Simulation summary

r2SCAN gives AgAu5Si in P4/mmm (remark: doubtful) an electronic density of states near the Fermi level (within about 0.2 eV) of 0.316 states/eV per atom.

SevenNet-0 (machine-learned potential) predicts that MoNbZr in Imma has an atomic volume of 20 Å^3/atom.

r2SCAN predicts that Mg5SSe4 in I4/mmm (-1.5% biaxial strain in the (001) plane) has a static dielectric constant ε0 of 17.

PET-OMAD-S (machine-learned potential) predicts that V4Mo in R-3m (at 12 GPa) has an atomic volume of 13 Å^3/atom.

PBEsol predicts that InLa2S4Cl in C2/m (remark: doubtful) has a static dielectric constant ε0 of 21.

LDA predicts that CrB-type ScSi in Cmcm has a theoretical E_gap of 0.0 eV. When it is measured, the band gap is 0 eV (metallic, no gap).

r2SCAN gives Zn2STe in R3m (+1% biaxial strain in the (10-10) plane) an energy relative to the unstrained structure of 1.621 meV atom⁻¹ and a half-trace of the in-plane stress tensor (compression negative) of 1.152 GPa.

r2SCAN predicts that CdLiPS4 in I-4 has a theoretical min. direct gap of 3.543 eV.

HSE06 predicts that MnCo2Ge in Fm-3m (-1.5% biaxial strain in the (001) plane) has an atomic volume of 12 Å^3/atom.

PET-OMAD-S (machine-learned potential) predicts that ordered Ga0.25Al0.75N in Amm2 (-1% biaxial strain in the (001) plane) has a direction-averaged lattice contribution to the thermal conductivity at 300 K of 125.2 W/mK and a lattice thermal conductivity (κxx + κyy + κzz)/3 at 300 K with one isotope per element of 131.1 W/mK.

HISS+SOC gives NbTa2CN2 in Ama2 (on the lattice of Ta2VCN2) an electronic density of states near the Fermi level (within about 0.4 eV) of 0.166 states/eV per atom.

GLLB-SC predicts that rock-salt thallium(I) chloride has a hole eff. mass (directional harmonic avg.) of 0.473 m₀. In the lab, TlCl (Pm-3m) shows a hole mass of 0.58 m_e (along [100], polaron mass, X point, parallel to 100, cyclotron resonance).

r2SCAN gives YLa3O4F4 in I4mm a density of 5.792 g/cm³, a mean distance to the closest neighbouring atom of 2.392 Å, a unit-cell parameter a of 5.683 Å, a unit cell dimension c of 11.46 Å, a mean Y–neighbor distance (8 nearest neighbors) of 2.409 Å and a mean La–neighbor distance (8 nearest neighbors) of 2.496 Å.

MACE-MPA-0 (machine-learned potential) gives HfCaSb2 in R3m (on the lattice of CaTiSb2) (remark: without LO-TO splitting) a highest optical phonon frequency at Γ of 202 cm⁻¹.

HSEsol gives Sc2SiSe in C2/m an electronic density of states near the Fermi level (within about 0.4 eV) of 0.178 states/eV per atom.

PBEsol gives AlZnCuSc in F-43m an E_f of -0.4 eV atom⁻¹.